First-principles data

Compound; Symmetry; System; Theory; Remark; Result
h-boron nitride; P6_3/mmc, no. 194; C_N-H_i complex, experimental lattice constants, q = 0, C_3v point group; RPBE; -; C-H bond distance at the defect site 1.111 angstrom
amorphous Si3N4 with 4.3 NH2 and 4.3 NH per nm²; -; reaction PhCOOH → C7H5O2* + H* (PhCOOH = benzoic acid), 1.16 nm² cell; rev-vdW-DF2//r2SCAN+rVV10; "not checked against measurements; its edge-sharing tetrahedra may be unusually reactive; one patch of a glass that a learned potential made; the slab has a lower form"; adsorbed-product state energy with respect to the isolated reactants -1.26 eV
bare non-crystalline InGaZnO4; -; "surface Ga atom (bonded to 3 O, and to N of the adsorbate; 1.1 Å below the adsorbate-free surface's top heavy atom) beside intact adsorbed SiH(NMe2)3, surface coverage 0.86 nm⁻²"; PBEsol ΔSCF on r2SCAN+rVV10 geometries; "its lab check passed, but had no case like this; one small patch, and a learned potential made the glass; its calibration, in a metal, may not carry over; at best metastable, as a reacted form is lower; a bond of the surface opens"; binding energy E_b of the gallium 2p3/2 level with respect to the vacuum level of the surface without adsorbates (calibrated to one measured line) 1123.33 eV
TaN (tantalum nitride); P-6m2, no. 187; bound B–vacancy pair, with the vacancy on the N site,, boron with 6 Ta in its first coordination shell; r²SCAN; -; "closest B-Ta contact 2.24 angstrom; d(B–V_N) with the vacancy at the nearest ideal N site 0.00 angstrom"